r2SCAN predicts that Mn11Si5 (Pm-3m, cubic) has a real permittivity ε′ at 633 nm of 9.4 and an imaginary part of the dielectric function at 633 nm of 15.
r2SCAN gives KMnSbSe3 (P2_1/m, monoclinic) a paramagnetic Curie temperature θp of -1040 K.
r2SCAN predicts that Pa2BeB10 (Pbam, orthorhombic) has a density of states at the Fermi energy including spin-orbit interaction of 0.50 per eV per atom.
r2SCAN predicts that CuAuAl (Ama2, orthorhombic) has a Vzz(Cu) of -2.69 ×10²¹ V/m², a ηQ(Cu) of 0.02, a magnitude of the Cu quadrupole coupling constant of 14.3 MHz, a highest NQR transition frequency for Cu of 7.17 MHz, a Vzz(Al) of -0.62 ×10²¹ V/m² and a ηQ(Al) of 0.53.
r²SCAN+rVV10 predicts that C19H17N (P21) has an energy above hull (E_hull) of 158 meV per atom, a cohesive energy (E_coh) of 5.17 eV atom⁻¹ and a calculated density of 1.27 g/cm3.
r2SCAN gives TaZn2 Laves phase a 450 nm reflectance of 45 %, a 550 nm reflectance of 49 %, a 633 nm reflectance of 54 % and a 650 nm reflectance of 55 %.
r2SCAN predicts that 119Sn Mössbauer spectroscopy of La8Sn5As (I-4, tetragonal) has an average isomer shift relative to CaSnO3 or SnO2 of 1.92 mm/s.
r2SCAN predicts that Ca2NiSi (Amm2, orthorhombic) has a L* value of 71, a color coordinate a* of 4, a b* of 9 and a C* of 9.
r2SCAN gives HfPd9Ag2 (P4/mmm, tetragonal) a mean Hf Bader volume of 12.1 Å3, a mean Pd Bader volume of 16.1 Å3 and a mean Ag Bader volume of 15.1 Å3.
r²SCAN+rVV10 shifted to the HSE06 gap gives C7H3BaNO4 (C2/c, monoclinic) an index of refraction along b at a wavelength of 589 nm of 1.70, an index of refraction at 589 nm along a principal axis tilted 4° from a of 1.83 and a principal refractive index at 589 nm (axis nearly normal to the ab plane) of 1.93.
r2SCAN gives PdAu6Al2 (C2/m) an enthalpy of formation of -0.30 eV atom⁻¹.
r2SCAN gives V2Co (P4_2/mnm, tetragonal) an enthalpy of formation of -0.13 eV atom⁻¹.